Simulation summary

| compound | system | functional | remark | result |
|---|---|---|---|---|
| SiN:H (Si-rich, amorphous, H content 13 at.%, model Si₅₂N₅₆H₁₆) | reaction Si-H + NH3 → Si-NH2 + H2 of one molecule with one Si-H bond, at one 1.49 Å bond picked for a low product, with the attacked Si bonded to 1 H, 2 N and 1 Si, and the leaving H to 1 Si, with the molecule beside it, before it reacts | r²SCAN+rVV10 | the glass is a bond-switching model | net Bader charge of the silicon atom under attack 2.31 e; Bader charge on the leaving H atom -0.66 e; Bader charge on the N atom of the molecule -1.24 e; atoms-in-molecules (AIM) net charge of the transferred hydrogen 0.42 e |
| hydrogenated amorphous silicon carbide (SiC:H) with 42% H (modelled as Si40C44H60) | reaction Si-H + CH3OH → Si-OCH3 + H2 of one molecule with one Si-H bond, at one 1.48 Å bond picked as typical, with the attacked Si bonded to 1 H, 1 C and 2 Si, and the leaving H to 1 Si, in the product | r²SCAN+rVV10 | the glass is a bond-switching model | net Bader charge of the silicon atom under attack 1.16 e; Bader charge on the O atom of the molecule -1.39 e |
| Si₂₂C₂₂O₃₃H₆₆ model of organosilicate glass (SiCOH) with a methyl-to-silicon ratio of 1 | reaction Si-O + CH3OH → Si-OCH3 + H-O of one molecule with one Si-O bond, product state for one representative 1.62 Å bond, attacked Si coordinated to 3 O and 1 C, leaving O coordinated to 2 Si at 132° to that bond | r²SCAN+rVV10 | the glass is a bond-switching model | net Bader charge of the silicon atom under attack 3.14 e; Bader charge on the leaving O atom -1.51 e; Bader charge on the O atom of the molecule -1.39 e; atoms-in-molecules (AIM) net charge of the transferred hydrogen 0.68 e |
| amorphous phase of HfSiO₄ | reaction Si-O + HCl → Si-Cl + H-O of one molecule with one Si-O bond, one low-TS site: 1.61 Å Si–O bond, target Si with 4 O nearest neighbours, departing O with 1 Si and 1 Hf nearest neighbours at an angle of 109° to the bond, after reaction (product) | r²SCAN+rVV10 | a learned potential made the glass; other bonds change too; the molecule splits at another bond first; the attacked bond doesn't fully break | net Bader charge of the silicon atom under attack 3.20 e; Bader charge on the leaving O atom -1.42 e; Bader charge on the Cl atom of the molecule -0.73 e; atoms-in-molecules (AIM) net charge of the transferred hydrogen 0.66 e |
| hybrid organosilica glass (SiCOH) with CH₂ substituted for one in four bridging oxygens (simulation cell Si₃₂C₁₆O₄₈H₃₂) | reaction Si-C + HBr → Si-Br + H-C of one molecule with one Si-C bond, unreacted molecule next to one representative bond, d(Si–C) = 1.85 Å, attacked Si bound to 2 O + 2 C, leaving C to 2 H + 2 Si, angles to the bond at C = 110°, 110°, 111° | r²SCAN+rVV10 | the glass is a bond-switching model | net Bader charge of the silicon atom under attack 3.03 e; Bader charge on the leaving C atom -1.44 e; Bader charge on the Br atom of the molecule -0.16 e; atoms-in-molecules (AIM) net charge of the transferred hydrogen 0.18 e |
| amorphous phase of Y₂Si₂O₇ | reaction Si-O + NH3 → Si-NH2 + H-O of one molecule with one Si-O bond, with the unreacted molecule near a typical 1.67 Å bond between the Si to be attacked (4 O neighbors) and the leaving O (2 Si neighbors, bond angle 123°) | r²SCAN+rVV10 | a learned potential made the glass; other bonds change too | net Bader charge of the silicon atom under attack 3.22 e; Bader charge on the leaving O atom -1.64 e; Bader charge on the N atom of the molecule -1.44 e; atoms-in-molecules (AIM) net charge of the transferred hydrogen 0.45 e |
| amorphous phase of Hf₂Si₂O₅N₂ | reaction Si-O + HBr → Si-Br + H-O of one molecule with one Si-O bond, product state for one representative 1.67 Å bond, attacked Si coordinated to 2 O and 2 N, leaving O coordinated to 2 Si at 129° to that bond | r²SCAN+rVV10 | a learned potential made the glass; other bonds change too | net Bader charge of the silicon atom under attack 3.01 e; Bader charge on the leaving O atom -1.48 e; Bader charge on the Br atom of the molecule -0.68 e; atoms-in-molecules (AIM) net charge of the transferred hydrogen 0.62 e |
| amorphous SiCN:H with a hydrogen content of 21 at.% (simulation cell Si₄₆N₃₂C₂₆H₂₈) | reaction Si-C + H2 → Si-H + H-C of one molecule with one Si-C bond, product, representative 1.96 Å bond, attacked Si with 3 N + 1 C neighbours, leaving C with 4 Si neighbours at 111°, 122° and 127° to the bond | r²SCAN+rVV10 | the glass is a bond-switching model | net Bader charge of the silicon atom under attack 2.96 e; Bader charge on the leaving C atom -2.08 e; partial charge (Bader) on the attacking H of the molecule -0.67 e; atoms-in-molecules (AIM) net charge of the transferred hydrogen -0.03 e |